{"compound": "Sr-doped polar orthorhombic ZrO2 (Pca2₁) with Sr on 6.25% of cation sites and charge-compensating vacancies on 3.12% of O sites", "system": "(111)-oriented film at -2% biaxial strain, single Zr30Sr2O62 special quasirandom structure", "method": "r²SCAN", "remark": "not checked against measurements", "unit-cell dimension a [Å]": 5.268, "unit-cell parameter b [Å]": 5.055, "c-axis lattice constant [Å]": 5.129}
{"compound": "bare W(110)", "system": "reaction [C5H14NSi]* + HfCp2Me2 → Me* + [C5H14NSi]Hf(C5H5)2Me* (HfCp2Me2 = bis(cyclopentadienyl)dimethylhafnium) at a full inhibitor layer of (dimethylamino)trimethylsilane (bound by SiMe3(NMe2) → SiC5H14N* + ½ H2; 2.0 per nm²), 1.48 nm² cell", "method": "optB88-vdW//r²SCAN+rVV10", "remark": "not checked against measurements; other bonds change too", "final-state energy with products adsorbed, relative to reactants at infinite separation [eV]": -0.07}
{"compound": "a-Al2O3 with an OH site density of 7.2 sites/nm²", "system": "reaction [C4H9O3P]H* + Ru(EtCp)2 → [C4H9O3P]Ru(EtCp)* + EtCpH (Ru(EtCp)2 = bis(ethylcyclopentadienyl)ruthenium) at a full inhibitor layer of butylphosphonic acid (bound by BuPO3H2 + OH* → PC4H10O3* + H2O; 5.4 per nm²), lateral cell area: 1.11 nm²", "method": "r²SCAN+rVV10", "remark": "an unconfirmed saddle; one patch of a glass that a learned potential made; the reference layer relaxed to a lower form; the slab has a lower form", "q_Bader of the reacting H atom at the transition state [e]": 0.46, "q_Bader of the reacting Ru atom at the transition state [e]": 0.79, "q_Bader of the reacting C atom at the transition state [e]": -0.19}
{"compound": "aqueous cleavage of the Ge-O bond of GeF3-OSiH3 (a cluster model of SiGe's oxide) by H2O2 (keeping its O-O bond)", "system": "plus 3 explicit H2O, etchant conc. 1 M, proceeding associatively", "method": "ωB97M-V/SMD//B3LYP-D4", "remark": "this method missed its lab check", "ΔG‡ component at 25 °C from the electronic energy in vacuum [kJ mol⁻¹]": 10.5, "continuum solvation contribution to ΔG‡ at 25 °C [kJ mol⁻¹]": 52.5, "vibrational zero-point term in the activation Gibbs energy at T = 25 °C [kJ mol⁻¹]": -8.0, "thermal enthalpy term in the activation free energy at 25 °C [kJ mol⁻¹]": 0.7, "-TΔS term in the Gibbs free energy barrier at 25 °C [kJ mol⁻¹]": -3.2}
{"compound": "wurtzite AlN with 6.25% Zn and 2.08% Mo on the cation sublattice", "system": "cell relaxed to zero stress, single Al44Zn3MoN48 SQS, all units switched together via the layered hexagonal phase", "method": "LDA", "remark": "the same calculation in r2SCAN+rVV10 missed its lab check; real films switch at far lower fields", "intrinsic coercive field from the maximum slope of the switching path, forward [MV/cm]": 24.4, "intrinsic coercive field from the maximum slope of the switching path, backward [MV/cm]": 25.2}
{"compound": "TiN(100) (clean surface)", "system": "methoxytrimethylsilane adsorbed, lateral cell area: 1.16 nm²", "method": "r²SCAN+rVV10", "remark": "not checked against measurements", "E_ads of the molecule (negative = bound) [eV]": -1.03}
{"compound": "O2_i molecule in a-In-Ga-Zn-O at an In:Ga:Zn atomic ratio of 3:1:1", "system": "EF = E_CBM, with respect to O2(g), site bordering a void, geometry at charge 0: spin-triplet O2, both O atoms without metal bonds", "method": "HISS", "remark": "a learned potential made the glass; not checked against measurements, and a related check on crystals missed; without dispersion; one site in one model", "E^f (q = -2) [eV]": -0.30}
{"compound": "polar orthorhombic (Pca21) HfO2 with Mg on 6.25% of the cation sites and compensating vacancies on 3.12% of the O sites", "system": "stress-free, one quasi-random Hf30Mg2O62 cell", "method": "HSE06", "remark": "not checked against measurements", "computed bandgap (counting any defect levels) [eV]": 5.48}